First-principles data

## Ag2In (Cmcm), (0 0 1) facet, film thickness 12.0 Å
OFR2 results
density of electronic states g(E) within roughly 0.2 eV on either side of the Fermi level: 0.290 states/eV per atom